When one impact of a neutral 25 eV Cl atom on p(2×2)-reconstructed clean Si(100) with buckled dimers (arriving at 90° to the surface plane, directed at a point 0.1 Å from the highest silicon atom, line of approach 0.10 Å from top Si and 1.82 Å from Si 1.4 Å down from the top, target at 0 K) is calculated with RPBE on r2SCAN geometries (remark: not checked against measurements; the slab is thin for this impact; not converged with the k-mesh; one trajectory, not a mean), the lasting energy change of the relaxed slab holding the Cl and whatever left it, at rest, relative to the untouched slab and the free projectile is 4.25 eV.